First-principles data

Task: estimate the DFT (PBEsol) result for Cs2TeCl2Br4 [No. 139].
Answer: lowest zone-center optical phonon frequency (negative if imaginary) 21.36 cm⁻¹, ε_∞ (isotropic average) 3.929, n_∞ (orientational average) 1.982 and extraordinary minus ordinary refractive index -0.126

Task: estimate the DFT (r2SCAN) result for Zr4NiCu [No. 65].
Answer: electronic DOS in a window of about ±0.2 eV centered on the Fermi energy 0.769 states/eV per atom, unscreened plasma energy averaged over polarisation directions 3.603 eV and direction-averaged ρλ 15.43 10⁻¹⁶ Ω m²

Task: estimate the DFT (PBEsol) result for Na2Li [No. 63].
Answer: volume per atom 31 Å3/atom

Task: estimate the DFT (r2SCAN) result for KTlS3 [Cmc21] (+3.38% shear strain between [001] and [010]).
Answer: ⟨d_NN⟩ 2.515 Å, min. K–1NN distance 3.135 Å and longest K–neighbour distance in the first coordination sphere 3.658 Å

Task: estimate the r2SCAN+rVV10 result for Ba2IrNiO6 [No. 225] (+1% biaxial strain parallel to (001)).
Answer: net magnetization 0.5 μB/atom

Q: What does MACE-MPA-0 (machine-learned potential) give for CsMg4PAs2 [No. 123] (+1% biaxial strain parallel to (100))?
A: The volume per atom is 27 Å3/atom.

Task: estimate the DFT (PBEsol) result for RbAgTe [No. 187].
Answer: electron band mass 0.07 m0

Q: What does DFT (PBEsol) give for WVN2 [No. 174]?
A: The lowest zone-center optical phonon frequency (negative if imaginary) is 167.1 cm⁻¹, the e-ph resistivity at 300 K (I ∥ ab) is 13.47 uOhm cm, the phonon-limited electrical resistivity ρ_c at 300 K is 10.14 uOhm cm, the EPC constant λ is 0.385 and the electron mean free path at 300 K is 7.238 nm.

Task: estimate the HISS result for WGeSi [No. 107] (remark: without LO-TO splitting).
Answer: highest optical phonon frequency at Γ 405 cm⁻¹

Task: estimate the DFT-LDA result for SrHfAu2 [P4/mmm] (on the lattice of SrHfPd2) (remark: without LO-TO splitting).
Answer: highest optical phonon frequency at Γ 164 cm⁻¹

Q: What does DFT-LDA give for scheelite-type ScVO4?
A: The low-frequency dielectric constant is 22.

Task: estimate the PBEsol+DMFT result for Hf2NiS4 [No. 8].
Answer: largest lasting magnetic moment of any d shell in the paramagnetic regime 0.035 μ_B and largest unscreened (instantaneous) d-shell local moment 0.987 μ_B

Q: What does DFT (PBEsol) give for Pb3SnSeTe3 [No. 123]?
A: The bulk elastic modulus is 47 GPa.

Q: What does optPBE-vdW give for SrAu2Ge2 [No. 139]?
A: The formation energy from the elements is -0.5 eV atom⁻¹.

Q: What does DFT (r2SCAN) give for InGa2NAs2 [No. 8]?
A: The electronic DOS in a window of about ±0.2 eV centered on the Fermi energy is 0.044 states/eV per atom.

Q: What does hybrid DFT (HSE06) give for CsCl-type KH (remark: without LO-TO splitting)?
A: The highest optical phonon frequency at Γ is 394 cm⁻¹.